| Compound | Space group | Case | Functional | Remark | Result |
|---|---|---|---|---|---|
| wurtzite AlN | P6_3mc, #186 | substitutional silicon on the nitrogen site, defect charge of -1 | r²SCAN | - | Si displacement from the ideal lattice site 0.00 angstrom |
| Al on W's site in a stack of orthorhombic Hf0.5Zr0.5O2 between W(001) electrodes with 6.0 more O per nm² | - | topmost electrode plane facing the oxide at interface 1, 2 O + 6 W ligands, N_s = 7.5×10¹³ cm⁻² | HSE | one site in one model | net atomic charge of Al from Bader analysis 2.19 e |
| β-Si3N4 | - | substitutional arsenic on the silicon site, spin-polarized, total moment 1 μB at charge state 0 and 0 μB at charge state -1, not the lowest-energy structure but a metastable one at charge state -1 | HSE | one charge is never the lowest (negative U) | acceptor ionization energy (0/-1) 3.43 eV; (0/-1) level's depth below the conduction band minimum 2.34 eV |
| the gas-phase dissociative electron attachment e⁻ + GeF4(NCMe) → GeF4⁻ + MeCN | - | NCMe: acetonitrile | ωB97M-V//ωB97X-D3(BJ) | not checked against measurements | 0 K thermochemical threshold energy -1.17 eV |
| gaseous ZnEt(OiPr) | - | name: ethyl(isopropoxo)zinc | ωB97M-V//ωB97X-D3(BJ) | the ion is at best metastable | Zn 4s character of the excess-electron orbital in the relaxed anion 41 %; C 2p character of the excess-electron orbital in the relaxed anion 12 %; C 2s character of the excess-electron orbital in the relaxed anion 5 %; O 2p character of the excess-electron orbital in the relaxed anion 5 %; excess-electron orbital weight outside the occupied free-atom shells (relaxed anion) 34 %; RMS radius of the excess-electron orbital in the relaxed anion 2.4 angstrom |
| polar orthorhombic (Pca21) Hf0.5Zr0.5O2 with Ce on 12.5% of the cation sites | - | stress-free, one quasi-random Hf14Zr14Ce4O64 cell, lowest unconstrained path found for polarization reversal in 32 formula units | HSE06 on r²SCAN+rVV10 geometries | not checked against measurements; may be too low; the saddle is unconfirmed | polarisation switching barrier 37.6 meV per formula unit |
| InGaZnO4 | P2/m, #10 | native oxygen interstitial paired with substitutional hafnium on the indium site, Ga and Zn ordered in rows, charge 0, spin 1/2, on the In site with 6 O at a mean 2.19 Å, about Cs symmetry, nucleus: In with 6 O at 2.13 to 2.28 Å, 3.04 Å from the atom with the most spin, mean of 2 alike | DD-PBE0 on HSE06 geometries | this charge is never the stable one | indium-115 quadrupole coupling constant eQV_zz/h -194 MHz; net unpaired spin inside the atomic Voronoi polyhedron -0.001 electrons |
| nitrogen incorporated in place of oxygen in an amorphous oxide of In, Ga and Zn in the atomic ratio 2:1:1 | - | site: O, original neighbors: Ga 1.86 Å, Ga 1.88 Å, Zn 2.10 Å, In 2.14 Å | r²SCAN | a learned potential made the glass; not checked against measurements, and a related check on crystals missed; the RPA puts such levels lower in energy; one site in one model | (+1/-1) level's depth below the conduction band minimum 0.77 eV |